Compound; Space group; Method; Result
indium bismuthide (InBi); Fm-3m; PW91; "electronic density of states near the Fermi level (within about 0.2 eV) 0.683 states/eV per atom; average Fermi velocity 10.60 10⁵ m/s"
Ti4MoN5; C2/m; DFT-LDA; electronic density of states near the Fermi level (within about 0.2 eV) 0.377 states/eV per atom